Calculated properties

LDA on r2SCAN+rVV10 geometries run on unsupported 6-cation-layer HfO2 (100) slab cleaved from the monoclinic P21/c phase, 2 HCl adsorbed on each surface per 27 Å² cell (remark: not checked against measurements) finished: surface energy γ (mean of both faces, relative to the crystal and free HCl at 0 K) = -0.4 J m⁻², energy with respect to the bulk monoclinic (P21/c) phase and isolated HCl at 0 K = -118.5 meV per cation, mean HCl uptake energy per molecule, relative to the adsorbate-free film (negative if downhill) = -2.083 eV
DFT (r2SCAN) run on low-density amorphous structure of InGaZnO4 at 5.53 grams per cubic centimetre, O atom (bonded to 2 Ga and 1 Zn; 3.44 Å from the defect) at an O vacancy (charge +2; the missing O was bonded to 1 In, 1 Ga and 1 Zn; nearest metals Ga at 2.0 Å, Zn at 2.1 Å, In at 2.3 Å, Ga at 2.6 Å and Ga at 3.3 Å) (remark: such values missed their lab check; a learned potential made the glass; includes a lasting rearrangement of the glass) finished: ¹⁷O C_Q = 4.71 MHz, electric-field-gradient (EFG) asymmetry η = 0.48
LAK + Boltzmann transport with a constant mean free path run on LaMg4Cu (P-62m), r2SCAN structure (remark: the same calculation in r2SCAN missed its lab check; so anisotropic that a polycrystal's value can lie far from the mean) finished: Hall carrier concentration nH at 295 K (from the magnitude of the mean RH) = 1.83 ×10²² cm⁻³, μH/λ at 295 K (mean free path λ in nm) = 1.81 cm² V⁻¹ s⁻¹
scalar-relativistic LDA run on isolated neutral Ba–Pb atom pair, lowest state found, referenced to the free atoms (remark: not checked against measurements; lacks spin-orbit coupling, which matters here) finished: E_int at R = 1.2 Å = 165.7 eV, E_int at R = 1.3 Å = 112.5 eV, E_int at R = 1.4 Å = 77.46 eV, E_int at R = 1.5 Å = 53.63 eV, E_int at R = 1.6 Å = 37.10 eV, E_int at R = 1.8 Å = 17.29 eV
DFT-PBEsol run on CoSi2, A step (close-packed, with a square microfacet) on the (111) surface, fluorite structure, unreconstructed, terrace ending in a whole Si-Co-Si layer, one layer high, from the vicinal (112) surface with terraces 8.7 Å wide, third lowest-energy edge termination in PBEsol at midway chemical potentials, whose least coordinated atom is Co with 4 neighbours, with 1 fewer Si atom per period than the crystal and its terraces would have finished: reduction in step energy per period due to relaxation = 147 meV, excess broken bonds over the flat terrace per repeat unit of the step edge (bond length ≤ 2.76 Å) = 2.67, step-edge repeat length = 3.76 angstrom, height of the surface step = 3.07 angstrom
HISS + one-dimensional multiphonon theory with HSE06 coupling run on diamond cubic Si (#227), substitutional Mg atom, μ_tot(q = -1) = 1 μB, μ_tot(q = -2) = 0 μB (remark: from an extrapolated curve; other routes probably dominate; such values missed their lab check badly, and real capture can be far faster) finished: direct multiphonon hole capture cross-section at 300 K, charge state -2 = 2.4e-22 cm²
PBEsol on r2SCAN geometries run on substitutional Au on the Ta site in amorphous Ta75Si25, averaged over sites (remark: not checked against measurements; a learned potential made the glass; sites were chosen for an easy hop of the host's atom) finished: defect-pair binding energy with a neighbouring V_Ta (positive: attractive, negative: repulsive) = 0.32 eV, migration barrier into a neighboring Ta vacancy = 0.51 eV, vacancy-mechanism activation energy referenced to Ta self-diffusion, ΔEm − Eb with Eb positive for attraction = -0.21 eV
DFT-PBEsol run on Sc4Ir7Ge6 (#229), structure optimized with r2SCAN finished: average carrier speed at the Fermi level = 3.31 ×10⁵ m/s